Calculated properties

Calculations on Ru16SnSi15 [Fm-3m] with r2SCAN yield a magnetic moment of 0.00 Bohr magnetons per atom.

Calculations on SnRu15C64O64 [C2/m] with r2SCAN+rVV10 yield a magnetic moment of 0.00 Bohr magnetons per atom.

Calculations on MgHgSi₂As₄ [I-4, No. 82] with r2SCANh yield a magnetic moment of 0.00 Bohr magnetons per atom.

Calculations on Ba₃SiS₅ [Pnma, No. 62] with r2SCAN+rVV10 yield a magnetic moment of 0.00 Bohr magnetons per atom.

With r2SCAN+rVV10, we obtain for Sc5AsSe5 [C2/m] a magnetic moment of 0.00 Bohr magnetons per atom.

With r2SCAN, we obtain for MgV₃₆Rh₁₇C₁₈ [P-6m2, No. 187] a magnetic moment of 0.00 Bohr magnetons per atom.

Calculations on Zr₄SiTe₂ [I4/mcm, No. 140] with r2SCAN yield a magnetic moment of 0.00 Bohr magnetons per atom.

Calculations on Cd₂ZnSe₃ [Cc, No. 9] with r2SCAN yield a magnetic moment of 0.00 Bohr magnetons per atom.

Calculations on ZrN [P63/mmc] with r2SCAN yield a magnetic moment of 0.00 Bohr magnetons per atom.

Calculations on Ag2HgSnSe4 [I-42m] with r2SCAN+rVV10 yield a magnetic moment of 0.00 Bohr magnetons per atom.

With r2SCAN+rVV10, we obtain for SnSi₂O₆ [C2/c, No. 15] a magnetic moment of 0.00 Bohr magnetons per atom.

Calculations on TlLaMo2O8 [I-4] with HSE06 yield a magnetic moment of 0.00 Bohr magnetons per atom.

Calculations on Fe₃Pd [Fm-3m, No. 225] with r2SCAN yield a magnetic moment of 2.31 Bohr magnetons per atom.

With r2SCAN, we obtain for ScCu2Zn9 [I41/amd] a magnetic moment of 0.00 Bohr magnetons per atom.

Calculations on LuMoO4 [P2/c] with r2SCAN yield a magnetic moment of 0.00 Bohr magnetons per atom.

With r2SCAN, we obtain for LiAg14In [Amm2] a magnetic moment of 0.00 Bohr magnetons per atom.

Calculations on ZnHfN2 [Pna21] with r2SCAN yield a magnetic moment of 0.00 Bohr magnetons per atom.

With r2SCAN, we obtain for pyrite-type rhodium ditelluride a magnetic moment of 0.00 Bohr magnetons per atom.

With HSE06, we obtain for Ca3UN4 [I4/mmm] a magnetic moment of 0.00 Bohr magnetons per atom.

Calculations on Sr₂CuAl₇ [P-4m2, No. 115] with r2SCAN+rVV10 yield a magnetic moment of 0.00 Bohr magnetons per atom.

Calculations on Zr₂BN [P4/mmm, No. 123] with r2SCAN yield a magnetic moment of 0.00 Bohr magnetons per atom.

With HSE06, we obtain for calcium thiocyanate (Ca(SCN)₂) [C2/c, No. 15] a magnetic moment of 0.00 Bohr magnetons per atom.

Calculations on ZrSn4O10 [P-1] with r2SCAN yield a magnetic moment of 0.00 Bohr magnetons per atom.

Calculations on Fe6Ga2Al [C2/m] with r2SCAN yield a magnetic moment of 1.68 Bohr magnetons per atom.

With r2SCAN, we obtain for Sm₄RhCu₃ [Pmm2, No. 25] (remark: 4f moments left out) a magnetic moment of 0.00 Bohr magnetons per atom.

With r2SCAN, we obtain for PmAg4Cd [F-43m] (remark: 4f moments left out) a magnetic moment of 0.00 Bohr magnetons per atom.

With r2SCAN, we obtain for Mn2FeGe3 [Cmmm] a magnetic moment of 1.03 Bohr magnetons per atom.

With r2SCAN, we obtain for Y2AuGe [Amm2] a magnetic moment of 0.00 Bohr magnetons per atom.

Calculations on MoTe₁₆Se₇O₅₆ [Cm, No. 8] with HSE06+D3 yield a magnetic moment of 0.00 Bohr magnetons per atom.

Calculations on CeRhSi₃ [I4mm, No. 107] with r2SCAN yield a magnetic moment of 0.00 Bohr magnetons per atom.

Calculations on BiMgScSe₄ [P2/m, No. 10] with r2SCAN+rVV10 yield a magnetic moment of 0.00 Bohr magnetons per atom.

With r2SCAN+rVV10, we obtain for Ba₂InGaO₅ [Imma, No. 74] a magnetic moment of 0.00 Bohr magnetons per atom.